Computed values

crystal	case	theory	remark	energy of the segregated solute minus that of the solute on an interstitial site in bulk Mo [eV]
B at the Σ13 (431)[-111] symmetric tilt grain boundary in bcc Mo	most stable interstitial site, one solute atom per 1.01 nm²	r²SCAN	this method missed its lab check	-2.60